DFT results

Mo4SSe4Te3 (Cm), neutral S-on-Mo antisite (next to 2 Se and 4 Te), 24-atom cell | HSE06 hybrid DFT | calculated ε(lowest unoccupied) − ε(highest occupied) 0.000 eV